DFT results

MoS3Te3W2, atomically thin sheet
functional: r2SCAN
remark: doubtful: it includes the strain energy of another functional's geometry
E_mix (reference: MoSTe and WSTe sheets of the same type): -2.495 meV/atom

Mo2S3Te3W, atomically thin sheet
functional: HSE06
remark: doubtful: it includes the strain energy of another functional's geometry
E_mix (reference: MoSTe and WSTe sheets of the same type): -3.176 meV/atom